Calculated properties

- GeO₂ film on the Ge(001) substrate, Ge atom (bonded to 4 Ge at 2.45 to 2.50 Å; 3.2 Å from the defect's centre; 2.0 Å into the Ge from the interface) at interstitial H (charge +1; 4.1 Å into the Ge from the interface) in a stack: HSE06 hybrid DFT (remark: one small model of the interface) intrinsic-atomic-orbital (IAO) charge of Ge (ground state) -0.06 e
- reaction MoH2(EtCp)2* → MoH2(cyclo[C(CH2CH2)CHCHCHCH])(EtCp)* + H* on Mo(110) precovered with 9.1 CO per nm², 1.75 nm² cell: optB88-vdW//rev-vdW-DF2 (remark: the same calculation in rev-vdW-DF2 missed its lab check on clean surfaces' barriers; an adsorbate's ring lies on the surface, and has nearly left its metal; an adsorbed state may be short-lived; the barrier may be far too high, as the path may not begin at the reactant's lowest pose) activation barrier from the adsorbed reactant 2.58 eV
- Nb1 Si2 (P6₂22, #180), phosphorus interstitial, most stable site, P next to 4 Si and 4 Nb: r2SCAN meta-GGA vibrational energy ħω of P in the fixed host (lowest of three modes) 41 meV, vibrational energy ħω of P in the fixed host (middle of three modes) 46 meV, vibrational energy ħω of P in the fixed host (highest of three modes) 48 meV
- cuprite Cu₂O, zinc substitutional on copper adjacent to a copper vacancy, charge 0, atom: O with 3 Cu at 1.86 to 1.87 Å and 1 Zn at 2.02 Å, 1.6 Å from the defect: r2SCAN meta-GGA Bader charge of O (ground state) -1.13 e, change in the Bader charge of O (from the perfect crystal) -0.03 e
- gas-phase EI fragmentation WOCl₄(OH₂) + e⁻ → [WCl₄(OH₂)]⁺ + O + 2e⁻: CCSD(T)//ωB97X-D3(BJ) (remark: not checked against measurements; some of this molecule's thresholds have a large triples correction) thermochemical threshold energy at 0 K 13.84 eV
- initially clean Nb(110) after adsorption of 3.3 I atoms per nm², 0.92 nm² cell: r²SCAN+rVV10 (remark: from a provisional projection) mean I-Nb ICOHP (added I bonded to 3 Nb) -1.85 eV, mean I-Nb bond order ICOBI (added I bonded to 3 Nb) 0.33
- hydroxylated α-Al₂O₃(0001) surface with 15.3 bridging OH groups per nm², band of the O-H stretch of OH bonded to two Al (the higher in wavenumber of 2 such; 2 modes per cell) at the reacting site before the step O-H* + HfBr4 → O-HfBr3* + HBr, 1.4 nm² cell: DFT (PBEsol) (remark: not checked against measurements) infrared intensity (per cell, field normal to the surface) 23 km/mol
- SiO₂ (amorphous, Si-CH₃ coverage 4.1 nm⁻²), etch step (*O)2Si(CH3)2 + HF(g) + NH3(g) → (*O)SiF(CH3)2 + *OH + NH3(g) (HF breaking the Si-O back bond, with NH3 as the proton's relay), at the Si that starts bonded to O at 1.64, O at 1.65, C at 1.84 and C at 1.85 Å, whose 1.64 Å bond breaks, 1.45 nm² cell: HSE06-D3(BJ)//r²SCAN+rVV10 with a ωB97M-V cluster correction (remark: not checked against measurements; may include the release of crowding strain; one patch of a glass that a learned potential made; one site of one small amorphous model) reaction energy (from the separated reactants to the separated products) -0.39 eV, reaction energy (from the separated reactants to the adsorbed products, before desorption) -0.99 eV
- Si, substitutional gold adjacent to substitutional tellurium, charge +1, spin 1, about C3v symmetry, nucleus: Te with 3 Si at 2.57 Å and 1 Au at 2.74 Å, part of the defect, 2.74 Å from the atom with the most spin: DD-PBE0 on HSE06 geometries (remark: the ground state is unsure; the isotropic part lacks core polarization) isotropic ¹²⁵Te hyperfine coupling a 59.0 MHz, axial ¹²⁵Te hyperfine coupling b (A∥ = a + 2b) 3.78 MHz
- amorphous In-Ga oxide (In:Ga = 1:1), O atom (bonded to 1 In and 2 Ga; 3.96 Å from the defect) at an O vacancy (charge +2; the missing O was bonded to 3 In and 1 Ga; nearest metals In at 2.1 Å, Ga at 2.2 Å, In at 2.3 Å, In at 2.6 Å and Ga at 3.4 Å): r2SCAN meta-GGA (remark: not checked against measurements; a learned potential made the glass; without the cell's charged background, about 0.2 eV higher per unit of positive charge; with the core hole its sign may differ) initial-state O 1s binding-energy shift (relative to its element's mean in the defect-free film) 0.36 eV, initial-state O 1s binding-energy shift (relative to the same atom without the defect) 0.35 eV
- C (Fd3̄m, #227), carbon interstitial, charge -2, Cs symmetry, local vibrational mode: the highest of 3 found about its light atoms, mainly a stretch of C-C: r2SCAN meta-GGA (remark: the structure may be metastable in r2SCAN) harmonic wavenumber 1892 cm-1, harmonic wavenumber (¹³C in place of ¹²C at the defect's C) 1873 cm-1, harmonic wavenumber (¹³C in place of ¹²C at a C 1.33 Å from the defect's C) 1846 cm-1
- Hf1 O4 Si1 (I4₁/amd, #141), boron substitutional on silicon adjacent to a silicon antisite on the hafnium site, charge 0, spin 1/2, about C1 symmetry, nucleus: Si with 4 O at 1.57 to 1.67 Å, 3.25 Å from the atom with the most spin: DD-PBE0 on HSE06 geometries (remark: a lower, rearranged state exists) net spin on the atom (in its Voronoi cell) 0.000 electrons
- gas-phase protolysis Ru(CH3)Cp(CO)2 + N2H4 → Ru(NH2NH)(CH3)(CO)2 + CpH: transition-state theory with Eckart tunneling on PBE0-D3(BJ)//ωB97X-D3(BJ) (remark: the same calculation in ωB97M-V missed its lab check on rates) log10 of the rate constant in cm³ molecule⁻¹ s⁻¹ (100 °C, high-pressure limit) -27.9, log10 of the rate constant in cm³ molecule⁻¹ s⁻¹ (200 °C, high-pressure limit) -24.9, log10 of the rate constant in cm³ molecule⁻¹ s⁻¹ (300 °C, high-pressure limit) -23.1, log10 of the rate constant in cm³ molecule⁻¹ s⁻¹ (400 °C, high-pressure limit) -21.9
- NiSi2 (Fm-3m), added Fe atom, having taken the site of one Ni, which it pushed off: r2SCAN meta-GGA Bader charge of Fe -0.75 e, magnetic moment of Fe 0 μB, relaxation volume 1.4 Å³, shortest Fe-Si distance 2.30 Å, shortest Fe-Ni distance 2.78 Å
- h-BN, silicon substitutional on boron adjacent to a boron vacancy, at the measured lattice, charge -1, spin 1/2, about C1 symmetry, nucleus: N with 2 B at 1.39 Å, 2.61 Å from the atom with the most spin: HSE06 hybrid DFT isotropic ¹⁴N hyperfine coupling a 71.0 MHz, axial ¹⁴N hyperfine coupling b (A∥ = a + 2b) 12.9 MHz, quadrupole coupling eQVzz/h of ¹⁴N 1.12 MHz, field-gradient asymmetry η 0.68, net spin on the atom (in its Voronoi cell) 0.260 electrons, net s spin on the atom (in its PAW sphere) 0.027 electrons
- a Ga dangling bond (backed by three N) with Mg in place of the Ga near the interface of Al2O3 on Al0.25Ga0.75N(0001), 0.8 Å into the Al0.25Ga0.75N from interface 1, the Ga face, (0001), of Al0.25Ga0.75N against Al2O3: HSE06 hybrid DFT (remark: one site in one model; shallow levels aren't counted) stable charge across the gap of Al0.25Ga0.75N 0.00 e